According to DFT-r2SCAN, migration of the B interstitial in WC (P6̄m2, #187) (on the way B takes a site of C and pushes that atom out, at the highest saddle for diffusion within the (001) plane, B next to 1 C, host C displaced off the lattice sites) has a vibrational energy ħω of B in the fixed host (lower of two modes across the path) of 91 meV and a vibrational energy ħω of B in the fixed host (higher of two modes across the path) of 108 meV.